Calculated properties

Within SevenNet-0 (machine-learned potential), Hf2Zr3Rh3 (Immm) (remark: doubtful: it relaxed to a cell whose proportions differ from the given one's by over 8%) is found to have a lowest optical-branch frequency at the BZ center (negative for an imaginary mode) of -26.24 cm^-1. the ScZrTaO6(100) surface (P42nm) (t_film = 9.6 Å) was studied in DFT (PBEsol), where its E_vac − E_VBM equals 7.73 eV.